Simulation summary

When the reaction O-H* + Hf(OiPr)4 → O-Hf(OiPr)3* + iPrOH (Hf(OiPr)4 = tetraisopropoxohafnium) at a full inhibitor layer of aniline (bound by aniline + OH* → C6H6N* + H2O; 4.2 per nm²), less one molecule per cell, on a-HfO₂ (6.7 OH/nm²) (lateral cell area 1.19 nm², under 10 Pa of gas) is calculated with transition-state theory on HSE06-D3(BJ)//r²SCAN+rVV10 (remark: not checked against measurements; crowded by its periodic images; from a constrained structure, not a true saddle; one patch of a glass that a learned potential made; the true top may be higher; with estimated vibrations), the log10 of the rate constant of the reaction from the adsorbed state in s⁻¹ (250 °C) is -0.3.
When MoCl5 adsorbed on a full inhibitor layer of acetic acid (bound by AcOH + OH* → C2H3O2* + H2O; 4.1 per nm²) on amorphous MoO₃ with an OH density of 4.1 nm⁻², as a model of native Mo oxide (lateral cell area 1.46 nm², under 10 Pa of gas) is calculated with transition-state theory on rev-vdW-DF2//r²SCAN+rVV10 (remark: not checked against measurements; a structure isn't fully relaxed; one patch of a glass that a learned potential made; the reference layer relaxed to a lower form; with estimated vibrations), the log10 of the equilibrium fractional coverage by the intact molecule, ignoring reactions (400 °C) is -7.1.
We ran transition-state theory on rev-vdW-DF2//r²SCAN+rVV10 on Mo(CO)6 adsorbed on a full inhibitor layer of 1,2,4-triazole (bound by triazole → C2H2N3* + ½ H2; 5.6 per nm²), less one molecule per cell, on clean (100) surface of TiN (surface cell area 1.78 nm²) (remark: not checked against measurements; with estimated vibrations) and found that its Arrhenius activation energy of molecular desorption (250 °C) is 0.55 eV, its log10 of the rate constant of molecular desorption in s⁻¹ (150 °C) is 9.8, its log10 of the rate constant of molecular desorption in s⁻¹ (250 °C) is 11.1 and its log10 of the rate constant of molecular desorption in s⁻¹ (350 °C) is 12.0.
We ran transition-state theory on r²SCAN+rVV10 on the reaction C5H7O2* + H2O → Hacac + OH* at a full inhibitor layer of acetylacetone (enol) (bound by Hacac + OH* → C5H7O2* + H2O; 2.5 per nm²) on amorphous-like RuO₂ layer on Ru(0001) with 3.8 surface OH per nm² (modelling Ru's native oxide) (lateral cell area 1.57 nm², under 10 Pa of gas) (remark: this method missed its lab check on layers' densities and losses; a higher saddle may lie on the way; an unconfirmed saddle; one patch of a glass that a learned potential made; the saddle covers only an earlier part of the step) and found that its Arrhenius activation energy of the reaction from the adsorbed state (250 °C) is 1.08 eV, its log10 of the prefactor of the reaction from the adsorbed state in s⁻¹ (250 °C) is 13.6, its log10 of the rate constant of the reaction from the adsorbed state in s⁻¹ (250 °C) is 3.2 and its log10 of the reaction probability per collision (250 °C) is -3.5.
We ran transition-state theory on r²SCAN+rVV10 on the reaction MoCl5 → MoCl4* + Cl* at a full inhibitor layer of butanal (bound by butanal → C4H7O* + ½ H2; 5.4 per nm²) on clean Pt(111) (lateral cell area 1.67 nm², under 10 Pa of gas) (remark: not checked against measurements; a product has no bond to the surface, and might desorb; the adsorbed precursor is ionized, so this holds only at about one per cell; the inhibitors move aside, over an unknown barrier; the product can fall back, so it assumes a further step that takes 1 s; the reference layer relaxed to a lower form; with estimated vibrations) and found that its log10 of the net rate per site in s⁻¹, ignoring competing reactions (250 °C) is -9.7, its log10 of the net rate per site in s⁻¹, ignoring competing reactions (400 °C) is -10.6 and its log10 of the net rate per site in s⁻¹, ignoring competing reactions (550 °C) is -11.1.
We ran transition-state theory on rev-vdW-DF2//r²SCAN+rVV10 on the reaction O-[C3H9Si]* + SiH2I2 → O-SiH2I* + [C3H9Si]I at a full inhibitor layer of (dimethylamino)trimethylsilane (bound by SiMe3(NMe2) + H* → SiC3H9* + C2H7N; 2.8 per nm²) on a-SiO₂ (4.1 OH/nm²) (lateral cell area 1.45 nm², under 10 Pa of gas) (remark: not checked against measurements; one patch of a glass that a learned potential made; the slab has a lower form; with estimated vibrations) and found that its log10 of the rate constant of the reaction from the adsorbed state in s⁻¹ (400 °C) is -4.5.
We ran rev-vdW-DF2//r²SCAN+rVV10 on the reaction Si(NCO)4 → Si(NCO)3* + NCO* at a full inhibitor layer of (dimethylamino)trimethylsilane (bound by SiMe3(NMe2) → SiC5H14N* + ½ H2; 2.0 per nm²), less one molecule per cell, on clean Mo(110) (surface cell area 1.54 nm²) (remark: not checked against measurements) and found that its reaction energy (from the separated reactants to the adsorbed products) is -4.47 eV.
We ran transition-state theory on r²SCAN+rVV10 on the reaction [C4H9S]* + HfCl4 → Cl* + [C4H9S]HfCl3 at a full inhibitor layer of butanethiol (bound by BuSH → C4H9S* + ½ H2; 6.1 per nm²), less one molecule per cell, on bare Co(0001) (1.47 nm² cell, gas at 10 Pa) (remark: not checked against measurements; from a constrained structure, not a true saddle; the products lie above the transition state; the top may be a constrained point on the way into the layer; with estimated vibrations) and found that its log10 of the prefactor of the reaction from the adsorbed state in s⁻¹ (250 °C) is 12.4 and its log10 of the rate constant of the reaction from the adsorbed state in s⁻¹ (250 °C) is 7.8.
When the reaction RuCp2 → Ru(C5H5)* + C5H5* (RuCp2 = bis(cyclopentadienyl)ruthenium) on Ru(0001), with a full layer of H in fcc hollows (1.01 nm² cell, gas at 10 Pa) is calculated with transition-state theory on optB88-vdW//r²SCAN+rVV10 (remark: r2SCAN+rVV10 missed its lab check on sticking probabilities; another reaction may be faster; the saddle covers only part of the step; the saddle may be that of another motion; with estimated vibrations), the log10 of the rate constant of the reaction from the adsorbed state in s⁻¹ (250 °C) is -5.8.
We ran transition-state theory on HSE06-D3(BJ)//r²SCAN+rVV10 on the reaction O-H* + Hf(MeCp)2Me(OMe) → O-Hf(MeCp)2Me* + MeOH (Hf(MeCp)2Me(OMe) = methoxo(methyl)bis(methylcyclopentadienyl)hafnium) on amorphous InGaZnO4 with 6.9 OH per nm² (1.16 nm² cell, gas at 10 Pa) (remark: r2SCAN+rVV10 missed its lab check on sticking probabilities; one patch of a glass that a learned potential made; the slab has a lower form; with estimated vibrations) and found that its log10 of the net rate per site in s⁻¹, ignoring competing reactions (150 °C) is 4.1, its log10 of the net rate per site in s⁻¹, ignoring competing reactions (250 °C) is 4.1, its log10 of the net rate per site in s⁻¹, ignoring competing reactions (350 °C) is 3.9 and its log10 of the net rate per site in s⁻¹, ignoring competing reactions (450 °C) is 3.1.
We ran r²SCAN+rVV10 on MoCl5 adsorbed on a full inhibitor layer of phenol (bound by phenol → C6H5O* + H*; 1.7 per nm²), less one molecule per cell, on NH₂/NH-terminated amorphous Si₃N₄ (4.3 NH₂/nm², 4.3 NH/nm²) (surface cell area 1.16 nm²) (remark: not checked against measurements; its electronic state is in doubt; one patch of a glass that a learned potential made; the slab has a lower form) and found that its molecular adsorption energy (negative if bound) is -1.56 eV.
We ran transition-state theory on optB88-vdW//r²SCAN+rVV10 on MoCl5 adsorbed on a full inhibitor layer of aniline (bound by aniline → C6H6N* + ½ H2; 3.7 per nm²) on clean Cu(110) (lateral cell area 1.08 nm², under 10 Pa of gas) (remark: not checked against measurements; each molecule is taken to wait as the bound ion; it binds more strongly between the inhibitors; the adsorbed precursor is ionized, so this holds only at about one per cell; with estimated vibrations) and found that its log10 of the equilibrium fractional coverage by the intact molecule, ignoring reactions (400 °C) is -3.2.
We ran optB88-vdW//r²SCAN+rVV10 on the reaction MoCl5 → MoCl4* + Cl* at a full inhibitor layer of 1,2-ethanedithiol (bound by ethanedithiol → C2H5S2* + ½ H2; 3.4 per nm²), less one molecule per cell, on clean W(110) (surface cell area 1.48 nm²) (remark: not checked against measurements; other bonds change too; the inhibitors move aside, over an unknown barrier) and found that its reaction energy (from the separated reactants to the adsorbed products) is -5.56 eV.
When the reaction Hf(NEtMe)4 → Hf(NEtMe)3* + NEtMe* (with further changes of bonds; Hf(NEtMe)4 = tetrakis(ethylmethylamido)hafnium) on clean (010) surface of orthorhombic NiSi (Pnma, b < a and b < c) (lateral cell area 2.26 nm², under 10 Pa of gas) is calculated with transition-state theory on r²SCAN+rVV10 (remark: this method missed its lab check on sticking probabilities; other bonds change too; the saddle may be that of another motion; the slab has a lower form; with estimated vibrations), the log10 of the prefactor of the reaction from the adsorbed state in s⁻¹ (250 °C) is 13.2 and the log10 of the rate constant of the reaction from the adsorbed state in s⁻¹ (250 °C) is 2.1.
When the reaction O-H* + MoCl5 → O-MoCl4* + HCl at a full inhibitor layer of acetylacetone (enol) (bound by Hacac + OH* → C5H7O2* + H2O; 3.6 per nm²), less one molecule per cell, on a-Al₂O₃ (7.2 OH/nm²) (lateral cell area 1.11 nm², under 10 Pa of gas) is calculated with transition-state theory on rev-vdW-DF2//r²SCAN+rVV10 (remark: not checked against measurements; a product has no bond to the surface, and might desorb; a surface atom is drawn up, over an unknown barrier; from a constrained structure, not a true saddle; one patch of a glass that a learned potential made; the slab has a lower form; the top may be a constrained point on the way into the layer; with estimated vibrations), the log10 of the reverse rate constant in s⁻¹ (400 °C) is 2.6.
We ran r²SCAN+rVV10 on the reaction Ru(EtCp)2 → Ru(EtCp)* + EtCp* (Ru(EtCp)2 = bis(ethylcyclopentadienyl)ruthenium) on clean Ir(111) (surface cell area 1.02 nm²) (remark: crowded by its periodic images) and found that its Ru-C distance at the transition state (a bond that the reaction breaks, shortest of 5) is 2.30 Å, its Ru-C distance at the transition state (a bond that the reaction breaks, longest of 5) is 4.63 Å and its lower bound on the transition state's imaginary frequency is 190 cm-1.
When the reaction O-H* + MoCp2H2 → O-MoH2(C5H5)* + CpH (MoCp2H2 = bis(cyclopentadienyl)dihydridomolybdenum) on a-Ta₂O₅ (4.7 OH/nm²) (surface cell area 1.27 nm²) is calculated with rev-vdW-DF2//r²SCAN+rVV10 (remark: r2SCAN+rVV10 missed its lab check on barriers; one patch of a glass that a learned potential made; the slab has a lower form), the activation barrier (from the adsorbed state) is 1.95 eV and the transition-state energy (relative to the separated reactants) is 0.83 eV.
We ran transition-state theory on rev-vdW-DF2//r²SCAN+rVV10 on the reaction Ru(EtCp)2 → C14H17Ru* + H* (by C-H scission; Ru(EtCp)2 = bis(ethylcyclopentadienyl)ruthenium) on bare NiAl(110) (0.92 nm² cell, gas at 10 Pa) (remark: this method missed its lab check on sticking probabilities; crowded by its periodic images) and found that its Arrhenius activation energy of the reaction from the adsorbed state (250 °C) is 0.74 eV, its log10 of the rate constant of the reaction from the adsorbed state in s⁻¹ (250 °C) is 5.6, its log10 of the reverse rate constant in s⁻¹ (250 °C) is 10.6 and its log10 of the reaction probability per collision (250 °C) is -3.9.